DFT results

[r²SCAN+rVV10//PBE0-D3(BJ)] gas-phase reaction Al(iPr-amd)(C2H5)2 → Al(CH3CH(CH3)NC(CH3)NCHCH3)(C2H5)2 + CH3, iPr-amd: N,N'-diisopropylacetamidinate (remark: not checked against measurements): reaction enthalpy at 298 K = 283.1 kJ/mol